Computed values

KSmS2 [R-3m] by PBEsol+SOC -> magnetic moment 1.24 μB/atom
InNiLa2Mg [P4/mmm], shear strain of +1.5% between the [110] and [001] directions by r²SCAN+SOC -> calculated energy band gap 0.00 eV
SrP [P63/mmc], started as wurtzite by MS-PBEl (remark: doubtful: it includes the strain energy of another functional's geometry) -> formation energy per atom -0.48 eV atom⁻¹
Ga4Al3P2As5 [R3m] by PBEsol -> mean atomic volume 22.1 Å³ per atom